Computed values

With r2SCAN, we obtain for Hf3PbO8 (P2, No. 3) an enthalpy of formation of -3.06 eV per atom.
With r2SCAN+U, we obtain for TiTaO4 (Cmmm) a hydrostatic pressure coefficient of the energy gap of -29.9 meV/GPa, a calculated band-gap deformation potential dE_g/d ln V of 6.06 eV, a calculated volume deformation potential of the minimum direct band gap of 6.06 eV, a d ln M/d ln V of 0.44 and a bulk modulus of elasticity of 203 GPa.
Calculations on In2SrBa6 (C2/m, No. 12) with r2SCAN yield an atomic volume of 50.7 A^3/atom.
Calculations on VF3 (C2/c, No. 15) with HSE06 yield a calculated VBM–CBM gap of 2.90 eV.